Computed values

Q: What does HSE06 give for hydrogen interstitial (H_i) in a-In-Ga-Zn-O with In:Ga:Zn = 3:2:1 (remark: a learned potential made the glass; not checked against measurements; the RPA puts such levels lower in energy; some of its traps are shallow in r2SCAN, and may ionise in a larger cell)?
A: The std. dev. of the charge-state transition level ε(+1/-1) over sites is 0.22 eV and the site-to-site variation (standard deviation) of the +1/-1 level, after any energetically favorable hop at each charge is 0.20 eV.

Task: estimate the DD-PBE0 result for N_O in amorphous In-Ga-Zn-O (In:Ga:Zn = 5:1:6) (remark: a learned potential made the glass; not checked against measurements, and a related check on crystals missed; a single hole may be bound too weakly).
Answer: std. dev. of the charge-state transition level ε(+1/0) over sites 0.45 eV, std. dev. of the charge-state transition level ε(0/-1) over sites 0.37 eV, site-to-site standard deviation of the charge transition level ε(+1/0) relative to the VBM 0.43 eV and site-to-site standard deviation of the charge transition level ε(0/-1) relative to the VBM 0.39 eV

Q: What does HISS give for an O vacancy holding one H in amorphous In-Ga-Zn oxide (In:Ga:Zn = 1:3:6) (remark: a learned potential made the glass; not checked against measurements; some of its traps are shallow in r2SCAN, and may ionise in a larger cell)?
A: The std. dev. of the charge-state transition level ε(+1/-1) over sites is 0.22 eV and the site-to-site variation (standard deviation) of the +1/-1 level, after any energetically favorable hop at each charge is 0.19 eV.

Q: What does r2SCAN give for an O vacancy holding two H in amorphous InGaZnO4 of low density (5.24 g/cm³) (remark: a learned potential made the glass; not checked against measurements; the RPA puts such levels lower in energy)?
A: The std. dev. of the charge-state transition level ε(+2/0) over sites is 0.10 eV and the site-to-site variation (standard deviation) of the +2/0 level, after any energetically favorable hop at each charge is 0.26 eV.

Task: estimate the DD-PBE0 result for hydrogen interstitial (H_i) in a-In-Ga-Zn-O with In:Ga:Zn = 5:1:3 (remark: a learned potential made the glass; not checked against measurements).
Answer: SD over sites of the (+1/-1) CTL (hydridic H only at q = -1) 0.19 eV

Task: estimate the HSE06 (relaxed in HSE06) result for an O vacancy occupied by two H in amorphous In-Ga-Zn oxide with In:Ga:Zn = 1:1:2 (remark: a learned potential made the glass; not checked against measurements; the RPA puts such levels lower in energy).
Answer: std. dev. of the charge-state transition level ε(+2/0) over sites 0.22 eV and site-to-site variation (standard deviation) of the +2/0 level, after any energetically favorable hop at each charge 0.25 eV

Q: What does DD-PBE0 give for Cl_O in amorphous In-Ga-Zn-O (In:Ga:Zn = 1:3:2) (remark: a learned potential made the glass; not checked against measurements; some of its traps are shallow in r2SCAN, and may ionise in a larger cell)?
A: The std. dev. of the charge-state transition level ε(+1/-1) over sites is 0.30 eV.

Task: estimate the r2SCAN result for F_O in amorphous In-Ga oxide (In:Ga = 1:2) (remark: a learned potential made the glass; not checked against measurements; some sites trap no further electrons; some of its traps are shallow in r2SCAN, and may ionise in a larger cell).
Answer: std. dev. of the charge-state transition level ε(+1/-1) over sites 0.31 eV